Calculated properties

* Cu5Ag in R32, #155, lattice fixed to that of RhCu5: OFR2 density of electronic states g(E) within roughly 0.2 eV on either side of the Fermi level 0.319 states/eV per atom
* C20H28Cl2O4 in P21/c, #14: HSE06+D3(BJ) calculated minimum direct energy gap 5.157 eV, modulus of rigidity (Hill average) 3.69 GPa, E_Hill 9.78 GPa, polycrystalline Poisson's ratio ν (Hill average) 0.323
* IrFeTi2 in P4/mmm, #123: DFT (LDA) net spin moment 0.1 Bohr magnetons per atom
* Hf2GeSiO8 in P-4m2, #115, biaxially strained by +1.5% in the (001) plane: DFT-PBEsol lattice parameter a 3.817 angstrom, lattice parameter c 9.809 angstrom, calculated density 6.804 g/cm^3, average nearest-neighbor distance 1.886 angstrom, minimum first-shell distance around Si 1.730 angstrom, longest Si–neighbour distance in the first coordination sphere 1.927 angstrom
* AuMn3Ta2 in P63/mmc, #194: MACE-MPA-0 (machine-learned potential) C44 45.65 GPa, polycrystalline Poisson's ratio ν (Hill average) 0.395, longitudinal acoustic velocity (polycrystalline average) 4.498 km s⁻¹, transverse sound velocity vt of the polycrystalline aggregate 1.877 km s⁻¹, Debye temperature derived from elastic moduli 260.2 K
* NiY5Se4 in I4/m, #87, biaxially strained by +1.6% in the (001) plane: HISS cell volume per atom 24 A^3/atom
* Pt3TiS4Se4 in P3m1, #156, under 1 GPa pressure: GFN1-xTB (tight binding) (remark: doubtful: it relaxed to a cell whose proportions differ from the given one's by over 8%) cell volume per atom 17 A^3/atom
* GeBi4S7 in Cm, #8: r²SCAN+rVV10 (remark: doubtful) hole conductivity effective mass (directional harmonic mean) 0.516 m_e
* NaKPH in P3m1, #156, under uniaxial strain of +3% in the [11-20] direction, other dimensions fixed: DFT (r2SCAN) hole conductivity effective mass (directional harmonic mean) 1.167 m_e, ΔE vs. the undeformed cell 2.832 meV atom⁻¹, σ (uniaxial, tension positive) 1.302 GPa
* Ni4IrW in F-43m, #216, biaxially strained by -1.5% in the (001) plane: WC calculated band gap 0.0 eV
* C2ZnN2 in I-42d, at 8 GPa: rVV10 calculated band gap 4.3 eV
* PdCu3Sc4 in Cmmm, #65: PET-OMat-S (machine-learned potential) compression modulus 89 GPa
* Al5NiCo2 in I4mm, #107, -2.4% strain applied along the [100] axis: DFT (r2SCAN) density of electronic states g(E) within roughly 0.2 eV on either side of the Fermi level 0.539 states/eV per atom, ΔE vs. the undeformed cell 1.865 meV atom⁻¹, σ (uniaxial, tension positive) -1.941 GPa
* AlNi2Ca in P4/mmm, #123: TM density of electronic states g(E) within roughly 0.2 eV on either side of the Fermi level 0.568 states/eV per atom
* Zn3Sr2Ge5 in P-4m2, #115: PET-MAD-S 1.6 (machine-learned potential) lowest ω_opt(Γ) (< 0 if imaginary) -41.18 cm-1
* Co4FeW3 in I4/mmm, #139, lattice fixed to that of Cr3FeCo4: MACE-MPA-0 (machine-learned potential) compression modulus 549 GPa
* AlNi6 in R-3, #148: DFT (r2SCAN) net spin moment 0.3 Bohr magnetons per atom
* Hf2MnCdC in P4/mmm: SevenNet-l3i5 (machine-learned potential) compression modulus 126 GPa
* ordered CuS0.8Te0.2 in I-4, #82: MACE-MPA-0 (machine-learned potential) cell volume per atom 19 A^3/atom
* Sb4Te3 in R-3m, #166, biaxially strained by -0.75% in the (0001) plane: rev-vdW-DF2 ΔE vs. the undeformed cell 0.828 meV atom⁻¹, mean in-plane stress σ∥ (positive = tensile) -0.535 GPa
* Mn6Fe5Ge in Immm, #71: PET-OMat-S (machine-learned potential) E_form 0.0 eV per atom
* CH3F2NOS in P-1, #2, under 0.5 GPa pressure: r²SCAN+D3(BJ) cell volume per atom 11 A^3/atom
* PbCo2La2 in R-3m, #166: hybrid DFT (HSE06) calculated band gap 0.0 eV
* NbW3S4Se4 in Imm2: rVV10 calculated band gap 0.0 eV
* Nb2TaAu2 in I4/mmm: hybrid DFT (HSE06) cell volume per atom 18 A^3/atom
* Ti2PdNi3Al2 in P3m1: DFT-PBEsol cell volume per atom 14 A^3/atom
* Bi2NiRuHf2 in I-42d, #122: hybrid DFT (HSE06) cell volume per atom 21 A^3/atom
* dysprosium disilicate in C2/m, #12: DFT-PBEsol net spin moment 0.9 Bohr magnetons per atom
* bismuth fluoride in P63/mmc, #194: r²SCANh calculated minimum direct energy gap 6.683 eV, optical transition energy (median) 9.117 eV
* 51R-silicon carbide in R3m, #160: mBJ calculated minimum direct energy gap 4.092 eV; vs measured: SiC (3C, F-43m): smallest direct gap = 6.0 eV (298 K)
* silicon dioxide in I41/amd, #141: DFT (r2SCAN) ΔE (vs. Pa-3 phase) -329.8 meV atom⁻¹
* AlGaRh2Ti2 in P-6m2, #187: rev-vdW-DF2 E_form -0.8 eV per atom